First-principles data

- ordered GaSe₀.₅S₀.₅ [P6₃mc], (0001) biaxial strain, ε = -1.5%: PBE+D3(BJ) hole mass (harmonic mean over directions) 0.350 m_e, energy relative to the unstrained cell 4.433 meV/atom, mean in-plane stress, positive in tension -1.936 GPa